Simulation summary

- gaseous Si(CH3)2(N(CH3)2)(NHNH2): ωB97X-D3(BJ) dipole moment 1.47 D
- dissociative attachment process e + ZrF₃(OH) → F⁻ + ZrF₂(OH) in the gas phase: r²SCAN-D4//ωB97X-D3(BJ) (remark: not checked against measurements) thermochemical threshold energy at 0 K 3.41 eV
- isolated neutral Zn–Se diatomic system, lowest unrestricted SCF solution located: scalar-relativistic r²SCAN expectation value of S² (0.6 Å apart) 0.00, expectation value of S² (0.7 Å apart) 2.01, expectation value of S² (0.8 Å apart) 0.00, expectation value of S² (0.9 Å apart) 0.00, expectation value of S² (1 Å apart) 0.00, expectation value of S² (1.1 Å apart) 0.00
- the gas-phase ion-pair formation e⁻ + BOCl2 → BOCl⁺ + Cl⁻ + e⁻: PBE0-D3(BJ)//ωB97X-D3(BJ) (remark: not checked against measurements) thermochemical threshold energy at 0 K 10.02 eV
- pristine Cu(111), reaction [CH3S]* + Ru(tmm)(CO)3 → [CH3S]Ru(tmm)(CO)2* + CO (Ru(tmm)(CO)3 = tricarbonyl(trimethylenemethane)ruthenium) at a full inhibitor layer of methanethiol (bound by MeSH → CH3S* + ½ H2; 6.1 per nm²), 1.48 nm² slab cell, gas phase at 10 Pa: transition-state theory on optB88-vdW//r²SCAN+rVV10 (remark: not checked against measurements; an unconfirmed saddle; with estimated vibrations) Arrhenius activation energy of the reaction from the adsorbed state (250 °C) 1.87 eV, log10 of the rate constant of the reaction from the adsorbed state in s⁻¹ (250 °C) -5.0, log10 of the reverse rate constant in s⁻¹ (250 °C) 7.5, log10 of the reaction probability per collision (250 °C) -17.1
- one He atom on free-standing monolayer h-BN with a triangular nine-atom hole (six B and three N) whose 9 rim atoms each carry one H, saddle-point configuration for penetration: HSE06-D3(BJ) on r²SCAN+rVV10 geometries computed gap between the filled and empty levels at Γ (in a periodic sheet of 96 atoms) 5.50 eV
- amorphous InGaZnO4 (cooled at 3 K/ps), O atom (bonded to 1 In and 2 Zn; 3.18 Å from the defect) at interstitial H (charge -1; as H on metal; nearest metals Zn at 1.7 Å, Ga at 1.8 Å, Ga at 3.0 Å, Zn at 3.3 Å and Ga at 3.3 Å): r2SCAN (remark: such values missed their lab check; a learned potential made the glass; usually not the lowest form at this charge; includes a lasting rearrangement of the glass) quadrupole coupling C_Q of ¹⁷O 3.88 MHz, field-gradient asymmetry η 0.07
- InCl3 adsorbed on bare RuAl(110), coverage 1.00 per nm², reacted: split into InCl (on Ru) and 2 × Cl (on Al and Ru), 2 In-Cl bonds opened: r²SCAN+rVV10 shortest bond from adsorbate In to surface Ru 2.59 Å, shortest bond from adsorbate Cl to surface Ru 2.45 Å, shortest bond from adsorbate Cl to surface Al 2.42 Å
- Ta on W's site in amorphous WN, mean over sites: PBEsol on r²SCAN geometries (remark: not checked against measurements; a learned potential made the glass; some hops differ from the host atom's; sites were chosen for an easy hop of the host's atom) binding energy to a neighbouring W vacancy (positive if they attract) -0.04 eV, activation energy of the vacancy hop relative to W's own (barrier difference less binding) -0.16 eV
- gas-phase dissociation PhCOOH → Ph + HOCO, parent molecule: benzoic acid: CCSD(T)//ωB97X-D3(BJ) (remark: not checked against measurements) bond dissociation energy at 0 K 4.65 eV
- a-SiO₂ (4.1 OH/nm²), MoO2Cl2 adsorbed on a full inhibitor layer of trimethoxy(phenyl)silane (bound by SiPh(OMe)3 + H* → SiC8H11O2* + CH4O; 2.1 per nm²), less one molecule per cell,, simulation cell cross-section 1.45 nm²: HSE06-D3(BJ)//r²SCAN+rVV10 (remark: not checked against measurements; one patch of a glass that a learned potential made; the reference layer relaxed to a lower form; the slab has a lower form) molecular adsorption energy (negative if bound) -1.10 eV
- amorphous HfSiO4, reaction Hf-O + H2O → Hf-OH + H-O of one molecule with one Hf-O bond, at the bond with the lowest transition state found: r²SCAN on r²SCAN+rVV10 geometries (remark: barely checked against measurements; a learned potential made the glass; probably about 0.2 eV too low, to judge by coupled cluster on molecules; the search is unsure in glasses with a metal; the molecule may have easier ways to react; the attacked bond doesn't fully break) activation barrier (from the molecule's lowest state beside the bond) 0.47 eV
- aqueous half-reaction [VOCl2(OH)(H2O)2] + e⁻ ⇌ [VOCl2(OH)(H2O)]⁻ + H2O: LC-ωPBE-D3(BJ)/SMD//B3LYP-D4 with no outer waters and a literature proton hydration energy (remark: the same calculation in ωB97M-V/SMD missed its lab check; the method's mean absolute error on like measurements is 0.44 V) standard reduction potential vs SHE 1.28 V
- unsupported w-AlN(0001) film (P6_3mc, 3 cation layers), bare, faces named by its polarization as cut: r²SCAN+rVV10 (remark: not checked against measurements; the film left that phase as it relaxed, and what it became depends on the search) mean bond length of N bound to 3 cations (at the polarization's negative face) 1.79 Å, mean Bader charge of N bound to 3 cations (at the polarization's negative face) -2.40 e
- SiCl₄(ads) on NiSi(111) with Ni/Si termination: r²SCAN+rVV10//rev-vdW-DF2 (remark: the same calculation in rev-vdW-DF2 missed its lab check on binding energies) harmonic free energy of adsorption at 10 Pa (200 °C) 0.74 eV, harmonic free energy of adsorption at 10 Pa (300 °C) 0.97 eV, harmonic free energy of adsorption at 10 Pa (400 °C) 1.19 eV
- the third intermediate in the aqueous cleavage of the Sb-O bond of Sb(OH)2-OSb(OH)2 (a cluster model of the native oxide of a III-V compound of Sb) by acid hydrolysis with H3O⁺, 3 further explicit waters, etchant at 1 mol/L, associative path; at this point: adduct: ωB97M-V/SMD//B3LYP-D4 Sb-O Wiberg bond order (bond to the leaving group) 0.17, intrinsic atomic orbital charge on the central Sb 1.63 e, intrinsic atomic orbital charge on the leaving O -0.87 e
- In2O3 (Ia-3) with Sn on 3.12% of the In sites (9.5×10²⁰ cm⁻³), periodic array of neutral dopants, site beside 6 O, at the undoped r2SCAN lattice, site symmetry -3, no spin-orbit coupling: r2SCAN (remark: not checked against measurements) computed band gap of the undoped host 1.647 eV
- clean Si0.75Ge0.25(001)-2×1, band of the Si-Si stretch of SiH3 bonded to Si (mixed with the motion of the slab's own bonds; one mode per cell) at the reacting site after the step SiH4(g) → SiH3* + H* (at the two atoms of one dimer (bare Si and bare Si)), supercell cross-section 2.4 nm²: PBEsol (remark: the product may have lower forms) mean length of the stretching bonds 2.338 Å
- aqueous cleavage of the Si-O bond of Si(OSi(OH)3)2(OH)-OSi(OH)3 (a cluster model of SiO2) by acid hydrolysis with H3O⁺, 1 M etchant, 3 more waters treated explicitly, associative channel: r²SCAN-D4/SMD//B3LYP-D4 (remark: this method missed its lab check; in ωB97M-V/SMD it lies below a neighboring minimum, so is no barrier from that side; probably too high, as the hydronium must stay beside the bond) Gibbs energy of the second transition state relative to the separated reactants (H transfer, 25 °C) 84.0 kJ/mol
- Ti-doped (101̄1)[12̄10] symmetric tilt grain boundary in hcp Ru, taking the place of ruthenium atoms, 2.53 solute atoms per square nanometre: LAK + Landauer transport (remark: the same calculation in r2SCAN missed its lab check on pure metals' clean boundaries; may not be converged) specific resistance added to the clean boundary's 0.155 fΩ m², specific resistance 0.443 fΩ m², mean electron reflection probability 41.9 %, Landauer conductance per area 0.9469 ×10¹⁵ S/m²
- adsorbed SiClI₂ on Sc–Si-terminated ScSi(010) (lattice constants ordered c < a < b): rev-vdW-DF2 (remark: the program warned about an electronic state) shortest bond from adsorbate Si to surface Sc 2.72 Å, shortest bond from adsorbate I to surface Sc 2.92 Å, Cl-Si bond length within the adsorbate 2.13 Å, longest Si-I bond length within the adsorbate 2.83 Å
- m-Hf₀.₅Zr₀.₅O₂ (010) slab in vacuum (P21/c, 8 cation layers), alternately stacked hafnium and zirconium planes, uncoated: HSE06 on r²SCAN+rVV10 geometries (remark: this method missed its lab check; the k-mesh can miss a band edge) ionisation energy (from the bulk band edge, face with the higher vacuum level) 8.92 eV, ionisation energy (from the bulk band edge, face with the lower vacuum level) 8.88 eV
- bare Rh(111) surface, surface Rh atom (bonded to 9 Rh, and to C and Co of the adsorbate; 0.2 Å above the adsorbate-free surface's top heavy atom; one of 2 alike) beside reacted dicobalt hexacarbonyl tert-butylacetylene (split into C10H10Co2O4 (on Rh) and 2 × CO (on Rh)), adsorbed at an areal density of 1.01/nm²: r²SCAN+rVV10 (remark: other products may be lower) shortest bond length Rh-Rh 2.63 Å, longest bond length Rh-Rh 2.80 Å, bond length Rh-C (to the adsorbate) 2.07 Å, bond length Rh-Co (to the adsorbate) 2.71 Å
- amorphous indium gallium zinc oxide with an atomic ratio of In:Ga:Zn = 2:1:2, Ga atom (with a share of the trapped electrons; neighbours O at 1.86, 1.90, 1.91 and 1.99 Å; nearest metal In at 2.65 Å; 2.7 Å from the defect) at interstitial H (charge -1; as a hydroxyl; nearest metals Zn at 2.3 Å, In at 2.5 Å, Zn at 2.5 Å, In at 2.6 Å and Ga at 2.7 Å): r²SCAN ΔSCF (remark: not checked against measurements; a learned potential made the glass; it may ionize in a larger cell; metals trap two of the electrons, and in HSE06 such forms are almost never as stable as charge +1; includes a lasting rearrangement of the glass; without the cell's charged background, about 0.2 eV higher per unit of positive charge) core-level Ga 2p binding-energy shift (relative to its element's mean in the defect-free film) -0.74 eV